DFT results

According to HSE, As on Zn's site in zinc-blende ZnSe [F-43m] (charge +1) (remark: from a small supercell, whose images affect the defect strongly) has an on-site force constant of As (in any direction) of 7.9 eV/Å².